DFT results

When CuPtCd$_{4}$ (P4/mmm) is calculated with DFT (LDA), the calculated VBM–CBM gap is 0.00 eV. We ran WC on L12 Pt3Ag (Pm-3m) (+1.6% uniaxial strain along [001]) and found that its calculated VBM–CBM gap is 0.00 eV.